Computed values

Q: What does DFT-r2SCAN give for LiSi₂N₃ (Cmc2₁) (anion: N)?
A: The energy change on hydrolysis to give NH₃ is -1.24 eV per H₂O.

Task: estimate the DFT-r2SCAN result for Sc12Hf11WN24 (P-3m1) (anion: N).
Answer: energy change on hydrolysis to give NH₃ -1.69 eV per H₂O